{"formula": "In₂HfF₆", "sg": "P3̄m1", "xc": "DFT-HSE06", "calculated min. direct gap [eV]": 2.80}
{"formula": "Bi₂Mg₄O₉", "sg": "P3̄c1", "xc": "DFT-HSE06", "calculated min. direct gap [eV]": 2.85}
{"formula": "La₃YO₆", "sg": "R3̄", "xc": "DFT-HSE06", "calculated min. direct gap [eV]": 5.40, "mass density [g/cm3]": 5.75, "signed distance to the hull of all other phases (positive above) [meV/atom]": 1}
{"formula": "Mg₂TeSe", "sg": "R3m", "xc": "r2SCAN+rVV10", "calculated min. direct gap [eV]": 2.35}